First-principles data

Q: What does SevenNet-l3i5+D3(BJ) (machine-learned potential) give for SbBr3 (space group P-1) (remark: without LO-TO splitting)?
A: The ω_max(Γ) is 175 cm-1.

Q: What does HSE06 give for W5Au (space group Cmmm) (remark: without LO-TO splitting)?
A: The ω_max(Γ) is 210 cm-1.

Q: What does r²SCAN give for Pb4CdSTe4 (space group R-3m) (remark: without LO-TO splitting)?
A: The ω_max(Γ) is 188 cm-1.

Task: estimate the r²SCAN+rVV10 result for CuSn3O4 (space group Amm2) (on the lattice of CdSn3O4) (remark: without LO-TO splitting).
Answer: ω_max(Γ) 553 cm-1

Q: What does PBEsol give for Mg2PN3 (space group Cmc21) (+1% uniaxial strain along [001]) (remark: without LO-TO splitting)?
A: The ω_max(Γ) is 985 cm-1.

Task: estimate the SevenNet-l3i5 (machine-learned potential) result for D03 Fe3Ga (shear strain of +4.5% between the [001] and [110] directions) (remark: without LO-TO splitting).
Answer: ω_max(Γ) 259 cm-1

Task: estimate the SevenNet-l3i5 (machine-learned potential) result for ScHf3Zr2 (space group P-62m) (remark: without LO-TO splitting).
Answer: ω_max(Γ) 140 cm-1

Task: estimate the PBEsol result for Mn2CoGa (space group F-43m) (+0.8% biaxial strain in the (111) plane) (remark: doubtful; without LO-TO splitting).
Answer: ω_max(Γ) 289 cm-1